K3B5O10H2 in No. 43 by r2SCANh → low-frequency dielectric constant 5.9
Ga2Mg2Te5 in No. 164 by r2SCANh → volume per atom 30.4 Å³ per atom
SnTl3Zr12 in No. 229, spin-orbit: if heavy by the Boltzmann equation for a metal (on r2SCAN's electron-phonon coupling, with PBEsol's spin-orbit correction) → phonon contribution to the electrical resistivity at 300 K at the r2SCAN level, with any spin-orbit coupling (SOC) correction included 41.65 μΩ cm, minimum eigenvalue of the electron-phonon resistivity tensor ρe-ph at 300 K 41.65 μΩ cm, ρ_max/ρ_min over crystal directions 1.00, conduction-electron mean free path at 300 K calculated with r2SCAN plus any correction for spin-orbit interaction 4.5 nm, electron transport relaxation time τtr at 300 K (Drude model, r2SCAN, incl. any SOC correction) 9.9 fs, line resistivity at 8 nm linewidth and 300 K (square cross-section, r2SCAN with any spin-orbit coupling correction) 64.1 μΩ cm
Tb2PbTe in I41/amd by hybrid DFT (HSE06) → crystallographic density Dx 8.92 g cm⁻³, formation energy with respect to competing phases -22 meV per atom
Dy2AlGe in Amm2 by DFT (r2SCAN) → volume per atom 23.5 Å³ per atom
AlBiTeO6 in No. 163, temperature: 300 by Boltzmann equation in r2SCAN → r2SCAN direction-averaged lattice thermal conductivity κL at 300 K 6.54 W/m·K, r2SCAN BTE phonon thermal conductivity κph in the direction of poorest heat conduction at 300 K 5.13 W/m·K, κL,max/κL,min at 300 K (r2SCAN, BTE) 1.41, mean relative phonon linewidth at 300 K (BTE, r2SCAN) 1.17 %, ratio of coherence conductivity κc to total lattice thermal conductivity κL at 300 K (BTE with the r2SCAN functional) 5.77 %
lead-tin yellow type I in No. 55 by r2SCAN+rVV10 → formation enthalpy -1.58 eV atom⁻¹
L21 TiCo2Ge by r2SCAN, for the best-conducting or the mean polarisation (remark: above a zero of ε1 at 0.59 eV that is too damped to count) → ħω_p of the lowest plasmon (most conductive polarisation or polarisation average) 17.87 eV